BaSnO$_{3}$ [Pm-3m], cubic perovskite, uniaxial tension along [100], lateral stresses relaxed by r²SCAN (remark: past the first instability in r2SCAN) -> separation of the tin–oxygen neighbours most extended by the load at 22.5% applied tensile strain 2.531 angstrom, separation of the tin–oxygen neighbours most extended by the load at 25% applied tensile strain 2.583 angstrom, separation of the tin–oxygen neighbours most extended by the load at 27.5% applied tensile strain 2.635 angstrom, separation of the tin–oxygen neighbours most extended by the load at 30% applied tensile strain 2.686 angstrom